Simulation summary

- indium(III) nitride, vanadium-on-In substitution: r2SCAN with HSE06 band edges (remark: a further charge may be stable; this method missed its lab check) maximum stable charge state 2 e, minimum stable charge q_min 0.00 e
- clean (110) surface of RuAl, surface Al atom (bonded to 6 Ru and 3 Al, and to O of the adsorbate; 0.1 Å above the adsorbate-free surface's top heavy atom) beside reacted MoOCl4 (split into Cl3MoO (on Al and Ru) and Cl (on Al and Ru)), at a coverage of 1.00/nm²: RPBE ΔSCF on r2SCAN+rVV10 geometries (remark: its lab check passed, but had no case like this; other products may be lower) Al 2p3/2 core-level shift with respect to the substrate line 0.55 eV
- adsorbate-free Cu(111) surface, ordered monolayer of the carboxylic acid C5H10O2 (R-COOH → RCOO* + ½ H2, R = butyl), grafting density 3.64 molecules/nm², 1 per simulation cell: rev-vdW-DF2 (remark: this kind of calculation missed its lab check; such changes were mostly too negative) work function shift relative to the uncoated surface -0.92 eV
- oxidation of the Si–Sn bond in the SiGeSn cluster model SiF3-SnH3 by HO2⁻ in water, multistep oxidation in 1 M etchant with 3 extra explicit solvent waters: B3LYP-D4/C-PCM (remark: this method missed its lab check; B3LYP-D4 and ωB97M-V disagree, so the saddle may be misplaced) ΔG(lower → upper point) at T = 25 °C using the barrier-determining pair from ωB97M-V 13.1 kJ mol⁻¹
- Sb-substituted R3m InGaZnO4 (Ga-site fraction 6.25%, dopant density 7.7×10²⁰ cm⁻³), Ga and Zn on separate crystal planes, periodically arranged neutral dopants, cell fixed to the undoped r2SCAN one, spin-orbit interaction omitted: LAK on r2SCAN geometries (remark: not checked against measurements) mean energy of the Sb p level in the conduction band (above the valence band edge) 4.94 eV, bottom of the Sb p level in the conduction band (above the valence band edge) 4.84 eV, top of the Sb p level in the conduction band (above the valence band edge) 5.07 eV, filling of the Sb p level in the conduction band 0.0 %, share on Sb of the Sb p level in the conduction band 31 %
- reaction Mo(C6H6)2* → Mo(cyclo[CCHCHCHCHCH])(C6H6)* + H* on Mo/N-terminated β-Mo2N(001): r2SCAN+rVV10//rev-vdW-DF2 (remark: this method puts whole depositions too far uphill) reaction energy for separately adsorbed reactants and products -3.24 eV
- sapphire (aluminium oxide), Br-on-O substitution, total magnetization (μB): 1 for q = 0, 0 for q = -1: DFT-r2SCAN (remark: one charge is never the lowest (negative U); from an extrapolated curve; such barriers missed their lab check, and real ones can be far lower) non-radiative electron-capture barrier by Marcus theory, starting from charge state 0 0.18 eV
- bare amorphous InGaZnO4, surface Zn atom (bonded to 3 O, and to Xe of the adsorbate; 1.9 Å below the adsorbate-free surface's top heavy atom) beside reacted XeF2 (split into Xe (on Zn) and 2 × F (on Ga)), coverage 0.86 per nm²: HSE06 ΔSCF on r2SCAN+rVV10 geometries (remark: its lab check passed, but had no case like this; one small patch, and a learned potential made the glass; other products may be lower) Zn 2p3/2 core-level shift with respect to the substrate line 0.61 eV